Computed values

At the TASK on r2SCAN geometries level, 4H-SiC:B (P63mc, 1.56% of C sites, [B] = 7.6×10²⁰ cm⁻³) (neutral dopants periodically arranged on quasi-cubic sites (4 Si neighbors, symmetry 3m), undoped lattice constants from r2SCAN, SOC omitted) (remark: not checked against measurements; another form is close in energy, and other methods may prefer it; its carriers are neither clearly free nor bound; the valence band edge is ill-defined) shows a theoretical mean height above the valence band edge of the minority-spin impurity band in the forbidden gap of 0.18 eV, a theoretical bottom of the in-gap minority-spin impurity band, measured from the valence band maximum of 0.07 eV, a theoretical E_top − E_VBM of the minority-spin in-gap impurity band of 0.30 eV, an electron filling of the in-gap impurity band (minority spin) of 39 %, an in-gap IB weight on B (minority spin, ↓) of 16 % and a degree of localisation of the minority-spin in-gap impurity band on the atoms neighbouring B of 16 %. According to LAK on r2SCAN geometries, boron-doped 3C-SiC (F-43m) with [B_C] = 4.5×10²⁰ cm⁻³ (0.926% of that sublattice) (non-SOC calculation, ordered array of neutral impurities, host at its undoped r2SCAN lattice constants) (remark: not checked against measurements; its carriers are neither clearly free nor bound; the valence band edge is ill-defined) has a theoretical mean height above the valence band edge of the minority-spin impurity band in the forbidden gap of 0.14 eV, a theoretical bottom of the in-gap minority-spin impurity band, measured from the valence band maximum of 0.00 eV, a theoretical E_top − E_VBM of the minority-spin in-gap impurity band of 0.23 eV, an electron filling of the in-gap impurity band (minority spin) of 69 %, an in-gap IB weight on B (minority spin, ↓) of 17 % and a degree of localisation of the minority-spin in-gap impurity band on the atoms neighbouring B of 17 %. According to LAK on r2SCAN geometries, bulk InP (F-43m) in which C substitutes for 6.25% of the In (N_C = 1.2×10²¹ cm⁻³) (periodic array of neutral dopants, at the undoped r2SCAN+rVV10 lattice, site symmetry 3m, no spin-orbit coupling) (remark: not checked against measurements; another form is close in energy, and other methods may prefer it; the valence band edge is ill-defined) has a theoretical mean height above the valence band edge of the minority-spin impurity band in the forbidden gap of 1.42 eV, a theoretical bottom of the in-gap minority-spin impurity band, measured from the valence band maximum of 1.08 eV, a theoretical E_top − E_VBM of the minority-spin in-gap impurity band of 1.49 eV, an electron filling of the in-gap impurity band (minority spin) of 0.0 %, an in-gap IB weight on C (minority spin, ↓) of 26 % and a degree of localisation of the minority-spin in-gap impurity band on the atoms neighbouring C of 16 %. According to HSE06 on r2SCAN geometries, 3C-SiC:In (F-43m, [In] = 1.8×10²¹ cm⁻³, 3.7% of Si sites) (non-SOC calculation, ordered array of neutral impurities, host at its undoped r2SCAN lattice constants) (remark: not checked against measurements; its carriers are neither clearly free nor bound; the valence band edge is ill-defined) has a theoretical mean height above the valence band edge of the minority-spin impurity band in the forbidden gap of 0.47 eV, a theoretical bottom of the in-gap minority-spin impurity band, measured from the valence band maximum of 0.11 eV, a theoretical E_top − E_VBM of the minority-spin in-gap impurity band of 0.69 eV, an electron filling of the in-gap impurity band (minority spin) of 56 %, an in-gap IB weight on In (minority spin, ↓) of 16 % and a degree of localisation of the minority-spin in-gap impurity band on the atoms neighbouring In of 37 %. According to LAK on r2SCAN geometries, aluminum-doped 3C-SiC (F-43m) with [Al_C] = 4.5×10²⁰ cm⁻³ (0.926% of that sublattice) (non-SOC calculation, ordered array of neutral impurities, host at its undoped r2SCAN lattice constants) (remark: not checked against measurements) has a theoretical mean height above the valence band edge of the minority-spin impurity band in the forbidden gap of 1.30 eV, a theoretical bottom of the in-gap minority-spin impurity band, measured from the valence band maximum of 1.25 eV, a theoretical E_top − E_VBM of the minority-spin in-gap impurity band of 1.35 eV, an electron filling of the in-gap impurity band (minority spin) of 67 %, an in-gap IB weight on Al (minority spin, ↓) of 20 % and a degree of localisation of the minority-spin in-gap impurity band on the atoms neighbouring Al of 31 %. At the r2SCAN on r2SCAN+rVV10 geometries level, N-doped 2H-MoSe2 (P63/mmc) with 1.56% of Se sites substituted (5.0×10²⁰ cm⁻³) (layered crystal in bulk form, neutral dopant superlattice, r2SCAN+rVV10 cell parameters of the undoped host, SOC excluded) (remark: not checked against measurements; its carriers are neither clearly free nor bound; the valence band edge is ill-defined) shows a theoretical mean height above the valence band edge of the minority-spin impurity band in the forbidden gap of 0.15 eV, a theoretical bottom of the in-gap minority-spin impurity band, measured from the valence band maximum of 0.10 eV, a theoretical E_top − E_VBM of the minority-spin in-gap impurity band of 0.23 eV, an electron filling of the in-gap impurity band (minority spin) of 9 %, an in-gap IB weight on N (minority spin, ↓) of 12 % and a degree of localisation of the minority-spin in-gap impurity band on the atoms neighbouring N of 14 %. At the TASK on r2SCAN+rVV10 geometries level, P-doped 2H-MoTe2 (P63/mmc) with 2.08% of Te sites substituted (5.4×10²⁰ cm⁻³) (layered crystal in bulk form, neutral dopant superlattice, r2SCAN+rVV10 cell parameters of the undoped host, SOC excluded) (remark: not checked against measurements; its carriers are neither clearly free nor bound; the valence band edge is ill-defined) shows a theoretical mean height above the valence band edge of the minority-spin impurity band in the forbidden gap of 0.27 eV, a theoretical bottom of the in-gap minority-spin impurity band, measured from the valence band maximum of 0.21 eV, a theoretical E_top − E_VBM of the minority-spin in-gap impurity band of 0.35 eV, an electron filling of the in-gap impurity band (minority spin) of 3 %, an in-gap IB weight on P (minority spin, ↓) of 16 % and a degree of localisation of the minority-spin in-gap impurity band on the atoms neighbouring P of 21 %. At the DFT-r2SCAN level, 3C-SiC:B (F-43m, [B] = 1.8×10²¹ cm⁻³, 3.7% of C sites) (non-SOC calculation, ordered array of neutral impurities, host at its undoped r2SCAN lattice constants) (remark: not checked against measurements; its carriers are neither clearly free nor bound; the valence band edge is ill-defined) shows a theoretical mean height above the valence band edge of the minority-spin impurity band in the forbidden gap of 0.21 eV, a theoretical bottom of the in-gap minority-spin impurity band, measured from the valence band maximum of -0.20 eV, a theoretical E_top − E_VBM of the minority-spin in-gap impurity band of 0.50 eV, an electron filling of the in-gap impurity band (minority spin) of 61 %, an in-gap IB weight on B (minority spin, ↓) of 20 % and a degree of localisation of the minority-spin in-gap impurity band on the atoms neighbouring B of 20 %. According to DFT-r2SCAN, indium-doped 3C-SiC (F-43m) with [In_C] = 4.5×10²⁰ cm⁻³ (0.926% of that sublattice) (non-SOC calculation, ordered array of neutral impurities, host at its undoped r2SCAN lattice constants) (remark: not checked against measurements) has a theoretical mean height above the valence band edge of the minority-spin impurity band in the forbidden gap of 1.48 eV, a theoretical bottom of the in-gap minority-spin impurity band, measured from the valence band maximum of 1.42 eV, a theoretical E_top − E_VBM of the minority-spin in-gap impurity band of 1.55 eV, an electron filling of the in-gap impurity band (minority spin) of 67 %, an in-gap IB weight on In (minority spin, ↓) of 31 % and a degree of localisation of the minority-spin in-gap impurity band on the atoms neighbouring In of 25 %.